formula  method  excess energy over the binary phases [meV atom⁻¹]
32 µm, 2×10¹⁵ cm⁻³ doped 3C-GaN drift region  DFT (PBEsol)  6.5
0.92-micrometre layer of Ga$_3$InP$_4$ containing 1 × 10¹⁵ dopant atoms per cubic centimetre  DFT (PBEsol)  21.0